r²SCAN predicts that monoclinic ordered BaZn₀.₂₅Cd₀.₇₅OS (space group No. 8) (remark: doubtful: it includes the strain energy of another functional's geometry) has an E_mix (ref. BaCdOS and BaZnOS, both P63mc) of 1.105 meV per atom.
GGA-PBEsol predicts that Ba2ZnCdO2S2 (space group Cm) has an E_mix (ref. BaCdOS and BaZnOS, both P63mc) of -0.677 meV per atom.